At the LDA level, the (110) surface of Hf2RuRh [P4/mmm] (4.5 Å film) shows an average DOS within approximately ±0.2 eV of the Fermi level of 0.704 states/eV per atom.
According to PBEsol, a thin (100)-oriented layer of V4N3 (about 8 Å thick, with Fe for the outermost V) has a magnetic moment per atom of 0.65 μB per atom.
At the r2SCAN level, Hf6AlInP2 [Amm2] shows a calculated band gap of 0.00 eV.
At the PBEsol level, LaB2 [P6/mmm] shows an average volume per atom of 13.3 A^3/atom.
According to HSE06, the point defect Bi_V (site 1 of 9) in V9Te8 [P1] (1 in 18) (remark: doubtful) has a total spin magnetic moment of the cell of 24 μ_B and a maximum local spin moment of 2.538 μ_B.
At the optB88-vdW level, GeSi13 [R3] shows a calculated maximum gap around the Fermi energy of 0.772 eV and a calculated HOMO-LUMO gap of 0.772 eV.
At the PBEsol level, the (10-10) surface of Zr2Ni4ZnAl [P-3m1] (3.5 Å film) shows an average DOS within approximately ±0.2 eV of the Fermi level of 0.939 states/eV per atom.
At the PBEsol level, the point defect Mn_Cu in ordered CuGa0.5Al0.5Te2 [I-42m] (1 in 8) (remark: doubtful: the moment doesn't fit the electron count, so bands are partly filled on this k-mesh) shows a total spin magnetic moment of the cell of 4.75 μ_B and a maximum local spin moment of 4.081 μ_B.
According to r2SCAN, Bi2EuCa3Sb4 [Cm] (remark: doubtful: it includes the strain energy of another functional's geometry) has a ΔEf of -0.84 eV per atom.
At the PBEsol level, the neutral point defect V_Sr (6-fold site) in In2Sr8P [P-1] (33-atom cell, from the pure elements) (remark: doubtful) shows a ΔEf of 1.51 eV.
According to HSE06, a (001)-oriented surface of GaP (gallium phosphide) [P42/mnm] (7.7 Å film) has an average distance from each atom to its closest neighbor of 2.311 angstrom, an extent of the slab's atomic coordinates along the surface normal of 6.145 angstrom and a minimum interatomic distance of 2.294 angstrom.
According to HSE06, WNbV2Te8 [Pmm2] (remark: doubtful: the cells may be in different spin or electronic states, so their differences needn't come from the stated change) has a magnetic moment per atom of 0.11 μB per atom.